compound  symmetry  system  theory  remark  surface energy per unit area [J/m2]
Nb3W  R-3m  (0001) surface, 3.7 Å film  DFT (LDA)  doubtful: it includes the strain energy of another functional's geometry  3.20
Ba2TaS2Se2  I4/mmm, No. 139  (100) surface plane, 11.9-Å-thick slab  PET-OMat-S (machine-learned potential)  -  0.48